DFT results

Compound & Space group & Case & Method & Remark & Result \\
\hline
AuSn4 & C2/c & neutral Sn interstitial, 30-atom cell, Au-rich & MACE-MPA-0 (machine-learned potential) & - & E_f 1.34 eV \\
In5GaTe3Se3 & Cm, #8 & freestanding sheet, 2L & vdW-DF-C09 & doubtful & ionization potential (IP) 5.19 eV \\